First-principles data

| Compound | System | Method | Remark | Intensity-weighted average harmonic wavenumber [cm⁻¹] |
|---|---|---|---|---|
| SiO2(101) (α-cristobalite, 4.9 single silanols/nm²) | band of the antisymmetric N-C stretch of CH3 bonded to N (mixed with the rock of CH3 bonded to N; 3 modes per cell) at the reacting site after the step O-H* + Mo(NMe2)4 → O-Mo(NMe2)3* + HNMe2, A_cell = 1.6 nm² | r2SCAN+rVV10 | such values missed their lab check in r2SCAN+rVV10; the product may have lower forms | 1166 |